Computed values

Hf₀.₇₅Zr₀.₂₅O₂ (polar orthorhombic Pca2₁) doped with Ca on 6.25% of the cation sublattice and charge-balanced by vacancies on 3.12% of O sites, stress-free, one quasi-random Hf23Zr7Ca2O62 cell by DFT-HSE06 (remark: not checked against measurements) → Hill bulk modulus 205 GPa, Hill shear modulus 101 GPa
ZrO₂ (polar orthorhombic, No. 29) doped with Ge and Ti on 6.25% and 6.25% of the cation sites respectively, stress-free, one quasi-random Zr28Ge2Ti2O64 cell by DFT-PBEsol (remark: not checked against measurements; uncertain, as one strain is very soft) → Hill bulk modulus 150 GPa, Hill shear modulus 80 GPa
polar orthorhombic (Pca21) Hf0.5Zr0.5O2 with Pr on 6.25% of the cation sites and compensating vacancies on 1.56% of the O sites, stress-free, one quasi-random Hf15Zr15Pr2O63 cell by r2SCAN+rVV10 (remark: not checked against measurements) → Hill bulk modulus 205 GPa, Hill shear modulus 103 GPa
polar orthorhombic (Pca21) HfO2 with Ag on 6.25% of the cation sites and compensating vacancies on 4.69% of the O sites, stress-free, one quasi-random Hf30Ag2O61 cell by DFT (LDA) (remark: not checked against measurements; uncertain, as one strain is very soft) → Hill bulk modulus 183 GPa, Hill shear modulus 69 GPa
polar orthorhombic (Pca21) Hf0.75Zr0.25O2 with Ti on 3.12% of the cation sites, stress-free, one quasi-random Hf23Zr8TiO64 cell by DFT-r2SCAN (remark: not checked against measurements) → Hill bulk modulus 204 GPa, Hill shear modulus 112 GPa
HfO₂ (polar orthorhombic, No. 29) doped with Sr and W on 3.12% and 3.12% of the cation sites respectively, stress-free, one quasi-random Hf30SrWO64 cell by DFT (LDA) (remark: not checked against measurements) → Hill bulk modulus 225 GPa, Hill shear modulus 113 GPa
polar orthorhombic ZrO₂ (space group Pca2_1) with 6.25% of the cations replaced by Sc and 3.12% of the anions replaced by Cl, stress-free, one quasi-random Zr30Sc2O62Cl2 cell by DFT-PBEsol (remark: not checked against measurements) → Hill bulk modulus 192 GPa, Hill shear modulus 97 GPa
polar orthorhombic (Pca21) HfO2 with Sr on 3.12% of the cation sites, compensating vacancies on 1.56% of the O sites and uncompensated vacancies on 1.56% of the O sites, stress-free, one quasi-random Hf31SrO62 cell by r2SCAN+rVV10 (remark: not checked against measurements) → Hill bulk modulus 213 GPa, Hill shear modulus 110 GPa
ZrO₂ (polar orthorhombic Pca2₁) doped with Ho on 12.5% of the cation sublattice and charge-balanced by vacancies on 3.12% of O sites, stress-free, one quasi-random Zr28Ho4O62 cell by DFT-HSE06 (remark: not checked against measurements; a more distorted form of the stress-free polar phase is lower) → Hill bulk modulus 202 GPa, Hill shear modulus 91 GPa
HfO₂ in the polar orthorhombic Pca2_1 structure with La replacing 12.5% and Si replacing 6.25% of the cations, charge-balanced by vacancies on 3.12% of the O sites, stress-free, one quasi-random Hf26La4Si2O62 cell by DFT-r2SCAN (remark: not checked against measurements) → Hill bulk modulus 182 GPa, Hill shear modulus 69 GPa
orthorhombic Pca2_1 HfO₂:Ca (3.12% of cation sites) with compensating vacancies on 1.56% and additional uncompensated vacancies on 1.56% of the O sites, stress-free, one quasi-random Hf31CaO62 cell by r2SCAN+rVV10 (remark: not checked against measurements) → Hill bulk modulus 219 GPa, Hill shear modulus 111 GPa
Hf₀.₅Zr₀.₅O₂ (polar orthorhombic, No. 29) doped with Ca and Ta on 6.25% and 12.5% of the cation sites respectively, stress-free, one quasi-random Hf13Zr13Ta4Ca2O64 cell by DFT-HSE06 (remark: not checked against measurements) → Hill bulk modulus 193 GPa, Hill shear modulus 104 GPa
polar orthorhombic (Pca21) ZrO2 with Al on 3.12% of the cation sites and V on 3.12% of the cation sites, stress-free, one quasi-random Zr30AlVO64 cell by DFT (LDA) (remark: not checked against measurements) → Hill bulk modulus 207 GPa, Hill shear modulus 98 GPa
ZrO₂ (polar orthorhombic, No. 29) doped with Mg and Mo on 6.25% and 6.25% of the cation sites respectively, stress-free, one quasi-random Zr28Mg2Mo2O64 cell by DFT-PBEsol (remark: not checked against measurements) → Hill bulk modulus 181 GPa, Hill shear modulus 93 GPa
Hf₀.₅Zr₀.₅O₂ (polar orthorhombic Pca2₁) doped with Ag on 6.25% of the cation sublattice and charge-balanced by vacancies on 4.69% of O sites, stress-free, one quasi-random Hf15Zr15Ag2O61 cell by r2SCAN+rVV10 (remark: not checked against measurements) → Hill bulk modulus 199 GPa, Hill shear modulus 86 GPa
HfO₂ (polar orthorhombic, No. 29) doped with La and Mo on 12.5% and 6.25% of the cation sites respectively, stress-free, one quasi-random Hf26La4Mo2O64 cell by DFT (LDA) (remark: not checked against measurements; uncertain, as one strain is very soft) → Hill bulk modulus 199 GPa, Hill shear modulus 89 GPa
tetragonal (P42/nmc) ZrO2 with C on 3.12% of the anion sites and compensating vacancies on 3.12% of the O sites, stress-free, Zr32C2O60 cell by r2SCAN+rVV10 (remark: not checked against measurements) → Hill bulk modulus 197 GPa, Hill shear modulus 72 GPa
polar orthorhombic Hf₀.₅Zr₀.₅O₂ (space group Pca2_1) with 3.12% of the cations replaced by Sc and 1.56% of the anions replaced by H, stress-free, one quasi-random Zr16Hf15ScO63H cell by DFT-r2SCAN (remark: not checked against measurements) → Hill bulk modulus 212 GPa, Hill shear modulus 110 GPa
polar orthorhombic HfO₂ (space group Pca2_1) with 3.12% of the cations replaced by Y and 1.56% of the anions replaced by F, stress-free, one quasi-random Hf31YO63F cell by DFT-HSE06 (remark: not checked against measurements) → Hill bulk modulus 218 GPa, Hill shear modulus 116 GPa